Formula & Theory & Energy from the start [eV] \\
\hline
Si: silicon with 1 Al and 1 F added, in charge state +1, structure 43488e & PBEsol & -0.18 \\